Computed values

With DD-PBE0, we obtain for F_O in amorphous In-Zn oxide (In:Zn = 1:2) (O site originally coordinated by three Zn (1.92, 1.99, 2.08 Å) and one In (2.10 Å), EF at the CBM, referenced to ½F₂ and ½O₂) (remark: a learned potential made the glass; not checked against measurements; one site in one model; a lower form of another sort isn't counted) a defect formation energy E^f[X^q] for q = +1 of -0.66 eV.